Simulation summary

WO3 [Pbcm], -1.5% uniaxial strain along [100] by GGA-PBEsol → calculated minimum direct band gap 1.224 eV [measured: unstrained WO3 (P21/c): smallest direct gap 3.5 eV (direct optical gap, photoelectrochemical)]
LaPtI (lanthanum platinum iodide) [P-3m1], +2.25% (0001) biaxial strain by MACE-MPA-0+D3(BJ) (machine-learned potential) (remark: without LO-TO splitting) → highest optical phonon frequency at Γ 156 1/cm